According to PBEsol+SOC, VPt2S6 [C2/m] has a net magnetic moment of 0.11 μB per atom.
According to r²SCAN, BaSrCaFeO5 [Imm2] has a net magnetic moment of 0.44 μB per atom.
According to optB88-vdW, CoMn [No. 221] (biaxially strained by +3.6% in the (110) plane, cell otherwise fixed) has a net magnetic moment of 2.05 μB per atom.
According to GGA-PBEsol, Co4NiSc5 [No. 123] (under uniaxial strain of +2.4% in the [100] direction) has a net magnetic moment of 0.09 μB per atom.
At the HSE level, AlCoGe [No. 129] (-1% isotropic strain within the (110) plane) shows a net magnetic moment of 0.24 μB per atom.
According to PBEsol+SOC, EuCa2Zn2 [Cmmm] has a net magnetic moment of 1.50 μB per atom.
According to r²SCAN, Cs2F5Ni [No. 123] (under uniaxial strain of -3.6% in the [001] direction) has a net magnetic moment of 0.00 μB per atom.
At the r2SCAN+SOC level, C6CrSi4Ti [No. 25] shows a net magnetic moment of 0.17 μB per atom.
According to GGA-PBEsol, CrCuSe4 [P2/m] (on the lattice of CrAuSe4) has a net magnetic moment of 0.00 μB per atom.
At the r²SCAN level, Ti6CN5 [P-6m2] (remark: doubtful) shows a net magnetic moment of 0.27 μB per atom.
At the DFT-LDA level, Co2ScTi [No. 65] shows a net magnetic moment of 0.00 μB per atom.
According to r²SCAN, CaMnO6Si2 [No. 148] (under uniaxial strain of -3% in the [11-20] direction) has a net magnetic moment of 0.50 μB per atom.
According to r²SCAN, FePt4 [No. 87] has a net magnetic moment of 0.95 μB per atom.
At the SCAN level, CoPdRh2 [No. 119] shows a net magnetic moment of 0.99 μB per atom.
According to DFT-LDA, CdCuO2 [I-42d] has a net magnetic moment of 0.20 μB per atom.
At the PBEsol+SOC level, Mo2ReTe8Ti [No. 25] shows a net magnetic moment of 0.00 μB per atom.
At the DFT-LDA level, CoRhZr2 [No. 123] shows a net magnetic moment of 0.00 μB per atom.
According to TM, CrRh2Sn [No. 139] has a net magnetic moment of 0.00 μB per atom.
According to SOGGA, ErSeF [P4/nmm] has a net magnetic moment of 0.96 μB per atom.
At the r²SCAN level, LaMnO6Sb [No. 149] (-3% isotropic strain within the (10-10) plane) shows a net magnetic moment of 0.33 μB per atom.
At the r2SCAN+rVV10 level, Sr2MnO3 [Immm] (+0.5% uniaxial strain along [010]) shows a net magnetic moment of 0.59 μB per atom.
At the WC level, CuFr2I6Mo [No. 225] (under an applied pressure of 1 GPa) (remark: not the ground state) shows a net magnetic moment of 0.30 μB per atom.
According to SCAN, O6Ru2Si [No. 162] (remark: doubtful: the run may have ended in a false, metastable or unconverged electronic or spin state) has a net magnetic moment of 0.00 μB per atom.
At the GGA-PBEsol level, CuAu-I-type MnPd (biaxially strained by +1% in the (001) plane, cell otherwise fixed) shows a net magnetic moment of 0.00 μB per atom.